DFT results

According to r2SCAN, triclinic CaMgMo₂N₆ in #1 has an electron band mass of 0.83 m_e. At the PBEsol+D3(BJ) level, trigonal Na₂SrSe₂ in #164 (ε_biax = -2% in the (112̄0) plane) shows an electron band mass of 0.22 m_e. According to r2SCAN, monoclinic MgZnMo₂O₈ in #3 (+1.5% [010]/[001] shear strain) has an electron band mass of 1.45 m_e. According to r2SCAN, triclinic Cu₂ZnCdGa₂S₆ in #1 has an electron band mass of 0.16 m_e.